Computed values

Calculations on the gas-phase dissociative ionization e⁻ + SeCl(OtBu) → Se(OtBu) + Cl⁺ + 2 e⁻ with r2SCAN-D4//ωB97X-D3(BJ) (remark: not checked against measurements) yield a thermochemical onset at 0 K of 15.70 eV.
Calculations on the gas-phase ion-pair formation e⁻ + Zr(OMe)4(NCMe) → Zr(OMe)3(NCMe)⁺ + OCH3⁻ + e⁻ (NCMe: acetonitrile) with ωB97M-V//ωB97X-D3(BJ) (remark: not checked against measurements) yield a thermochemical onset at 0 K of 7.28 eV.
Calculations on the gas-phase reaction e + MgH(NiPr2) → Mg(NiPr2)⁺ + H + 2e with rearrangement of the fragment ion with r2SCAN-D4//ωB97X-D3(BJ) (remark: not checked against measurements) yield a thermochemical onset at 0 K of 9.38 eV.
Calculations on the gas-phase dissociative ionization e⁻ + Hf(OMe)4(py) → Hf(OMe)3(py) + OCH3⁺ (rearranged) + 2 e⁻ (py: pyridine) with ωB97M-V//ωB97X-D3(BJ) (remark: not checked against measurements) yield a thermochemical onset at 0 K of 11.52 eV.
Calculations on the gas-phase dissociative ionization e⁻ + AsCl2(hmds) → AsCl(hmds)⁺ + Cl + 2 e⁻ (hmds: bis(trimethylsilyl)amido) with ωB97M-V//ωB97X-D3(BJ) (remark: not checked against measurements) yield a thermochemical onset at 0 K of 9.95 eV.
With CCSD(T)//ωB97X-D3(BJ), we obtain for the gas-phase dipolar dissociation e⁻ + GeF4(OH2) → GeF4⁻ + H2O⁺ + e⁻ (remark: not checked against measurements) a thermochemical onset at 0 K of 11.56 eV.
With CCSD(T)//ωB97X-D3(BJ), we obtain for the gas-phase dissociative ionization e⁻ + HfBr(NMe2) → HfBr + NMe2⁺ (rearranged) + 2 e⁻ (remark: not checked against measurements; the spin-orbit correction may lower a closed shell slightly too much) a thermochemical onset at 0 K of 9.95 eV.
Calculations on fragmentation of the vapor-phase THF complex CoCl2(C4H8O) on electron capture into a CoCl2⁻ ion and a THF molecule (thf: tetrahydrofuran) with r2SCAN-D4//ωB97X-D3(BJ) (remark: not checked against measurements) yield a thermochemical onset at 0 K of -1.54 eV.
With ωB97M-V//ωB97X-D3(BJ), we obtain for the gas-phase dissociative electron attachment e⁻ + TiH(iPr)3 → Ti(iPr)3 + H⁻ (remark: not checked against measurements) a thermochemical onset at 0 K of 2.02 eV.
Calculations on the production of SiH3⁻ plus Mn(CO)5 by dissociative attachment of a free electron to vapor-phase Mn(SiH3)(CO)5 with r2SCAN-D4//ωB97X-D3(BJ) (remark: not checked against measurements) yield a thermochemical onset at 0 K of 1.21 eV.
Calculations on the gas-phase ion-pair process e⁻ + Fe(CO)2(NO) → Fe(CO)2⁺ + NO⁻ + e⁻ with CCSD(T)//ωB97X-D3(BJ) (remark: not checked against measurements; some of this molecule's thresholds have a large triples correction) yield a thermochemical onset at 0 K of 8.67 eV.
Calculations on the gas-phase dissociative electron attachment e⁻ + BMe2(OCH2CF3) → BMe2 + OCH2CF3⁻ with CCSD(T)//ωB97X-D3(BJ) (remark: not checked against measurements) yield a thermochemical onset at 0 K of 3.46 eV.
With CCSD(T)//ωB97X-D3(BJ), we obtain for the gas-phase ion-pair formation e⁻ + NiCpF → NiCp⁺ + F⁻ + e⁻ (remark: not checked against measurements) a thermochemical onset at 0 K of 8.82 eV.
Calculations on the gas-phase ion-pair formation e⁻ + TiCl3(dmp) → TiCl2(dmp)⁺ + Cl⁻ + e⁻ (dmp: 3-dimethylaminopropyl) with r2SCAN-D4//ωB97X-D3(BJ) (remark: not checked against measurements) yield a thermochemical onset at 0 K of 6.57 eV.
With PBE0-D3(BJ)//ωB97X-D3(BJ), we obtain for the gas-phase dissociative ionization e⁻ + NbCl4(OiPr) → NbCl3(OiPr) + Cl⁺ + 2 e⁻ (remark: not checked against measurements) a thermochemical onset at 0 K of 16.19 eV.
With PBE0-D3(BJ)//ωB97X-D3(BJ), we obtain for the gas-phase dissociative ionization e⁻ + ScEt3 → ScEt2 + C2H5⁺ + 2 e⁻ (remark: not checked against measurements) a thermochemical onset at 0 K of 10.93 eV.